Calculations on 4H-Ge (P6<sub>3</sub>/mmc) (at 8 GPa) with GGA-PBEsol yield a relative enthalpy ΔH (vs. diamond structure) of 10.08 meV atom⁻¹.
Calculations on CdHgSe2 (P3m1) (-1% biaxial strain in the (0001) plane) with GGA-PBEsol yield a calculated energy band gap of 0.00 eV.